DFT results

## LiBiO3 in R-3c
MACE-MPA-0 (machine-learned potential) results
C44: 55.78 GPa
VRH Poisson's ratio: 0.292
longitudinal sound velocity vl (polycrystalline): 4.955 km/s
isotropic aggregate VS: 2.683 km/s
Debye temperature ΘD from the average sound velocity: 384.2 K

## Zr-Pt-Ni-Sn compound Zr2PtNiSn2 in R3m, +3% uniaxial strain along [1-100], other dimensions held
GGA-PBE results
remark: doubtful
me*: 0.89 m_e